Computed values

| crystal | space group | system | theory | remark | (-1/+1) defect level above the top of the valence band [eV] | (-1/+1) defect level below the bottom of the conduction band [eV] |
|---|---|---|---|---|---|---|
| Cu2CdSnS4 | Pmn21 | interstitial H | HSE06 | further charges may be stable | 1.02 | 0.11 |